r2SCAN+D3(BJ) predicts that alpha-Bi2Pd (space group C2/m) (started as C2/m) has a shortest Pd nearest-neighbor distance of 2.845 angstrom.